Simulation summary

Rh$_5$Pt$_3$(110) surface (P4/mmm, #123), 9.6 Å film | optB88-vdW (remark: doubtful: it includes the strain energy of another functional's geometry) | specific surface energy: 2.46 J m⁻²
HfNiGa (P-62m), (10-10) surface, 17.6 Å film | r2SCAN | specific surface energy: 2.39 J m⁻²